Calculated properties

At the r2SCAN meta-GGA level, Rb2HfOF4 in P4/mmm shows a net moment of 0.0 μB per atom.

At the r2SCANh level, Na5Li3Ti2S8 in C2/c shows a net moment of 0.0 μB per atom.

According to r2SCANh, Sr5Lu8O17 in C2/m has a net moment of 0.0 μB per atom.

At the r2SCAN+U+rVV10 level, RbVBr3 in P63/mmc shows a net moment of 0.0 μB per atom.

At the r2SCAN+U level, KDy2NiO5 in C2/m (remark: 4f moments left out) shows a net moment of 0.1 μB per atom.

At the HSE06 hybrid DFT level, KAgO in I4/mmm shows a net moment of 0.0 μB per atom.

At the r2SCAN+rVV10 level, FeTe in C2/m shows a net moment of 0.0 μB per atom.

At the r2SCAN meta-GGA level, Ta2Re in P-3m1 shows a net moment of 0.0 μB per atom.

At the DFT (PBE) level, CuNb2S4 in Pmc21 shows a net moment of 0.0 μB per atom.

According to r2SCAN+rVV10, NaCu3ZrS4 in P-43m has a net moment of 0.0 μB per atom.

According to DFT (PBEsol), LaY2Co2 in C2/m has a net moment of 0.0 μB per atom.

At the DFT (PBE) level, SrGe(BO3)2 in R-3 shows a net moment of 0.0 μB per atom.

At the vdW-DF-cx level, Pb2ZnTiO5 in I4mm shows a net moment of 0.0 μB per atom.

At the r2SCAN+U+rVV10 level, V3O5F in Pc shows a net moment of 0.4 μB per atom.

At the r2SCAN meta-GGA level, RbKAu2Te2 in Pmma shows a net moment of 0.0 μB per atom.

According to r2SCAN meta-GGA, Nd(OH)2Cl in P21/m (remark: 4f moments left out) has a net moment of 0.0 μB per atom.